compound	symmetry	functional	result
IrZn5	Cmmm, no. 65	r2SCAN meta-GGA	mean Bader charge (Ir) -1.04 e; mean Bader charge (Zn) 0.21 e
Hf2MnZn6	P-3m1, no. 164	r2SCAN meta-GGA	mean Bader charge (Hf) 1.42 e; mean Bader charge (Mn) 0.16 e; mean Bader charge (Zn) -0.50 e